| Formula | Symmetry | Method | Result |
|---|---|---|---|
| triclinic CaNbO₃ | P-1 | r²SCAN | minimum Nb–O interatomic distance 1.93 Å; minimum Ca–O interatomic distance 2.25 Å |
| triclinic Mn₈PoO₁₆ | P-1 | r2SCAN+U | volume 11.2 A^3/atom |
| monoclinic Tl₂PbPuS₄ | P2/m | r2SCAN+rVV10 | formation energy -1.02 eV per atom |
| rhombohedral RhSn₄S₈ | R-3m | r²SCAN | shear modulus μ 35.5 GPa; Young's modulus E 88.1 GPa; Poisson's ratio 0.24; ρ 4.79 g/cm^3; bulk modulus −V(∂P/∂V) 56.4 GPa; A^U 0.03 |
| tetragonal La₂Co₃ZnGe₄ | P-4m2 | r²SCAN | log-log slope of magnetic moment versus volume 0.63; bulk modulus −V(∂P/∂V) 105 GPa |
| tetragonal NaPbRhF₆ | P4₂nm | r²SCAN | effective mass of holes in the a–b plane 16 m0; effective hole mass along the crystallographic c axis 4.6 m0 |
| orthorhombic La₂Au₄Zn₅ | Fmmm | r²SCAN | resistivity–mean free path product along the worst axis 34.8 ×10⁻¹⁶ Ω m² |
| NbIr5 | Cmmm | r²SCAN | mean Bader effective charge QB of Nb 1.67 e; mean Bader effective charge QB of Ir -0.33 e |
| orthorhombic Ba₃Au | Cmcm | r2SCAN+rVV10 | minimum Ba–Au interatomic distance 3.27 Å |
| WMo | P4/nmm | r²SCAN | bulk modulus K 297 GPa |
| rhombohedral Ba₂Pd₆AlB | R-3m | r²SCAN | ε2^inter(3 eV) 11; ε2^inter(5 eV) 5.6 |
| orthorhombic ZrTa₂Ru₂ | Cmcm | r²SCAN | real part of the dielectric constant at a wavelength of 633 nm 9.5; Im(ε) at 633 nm 27 |